{"compound": "bare monoclinic HfO2(001)", "system": "F atom (in F4Mo; bonded to Mo; F-Mo 1.80 Å) of reacted MoF6 (split into F4Mo (on Hf and O) and 2 × F (on Hf)), coverage 0.95 per nm²", "method": "r²SCAN ΔSCF on r²SCAN+rVV10 geometries", "remark": "not checked against measurements; the surface is metastable, as it has a lower form; other products may be lower", "initial-state component of the F 1s binding energy shift with respect to F bound to Mo in gaseous MoF6 [eV]": 0.12}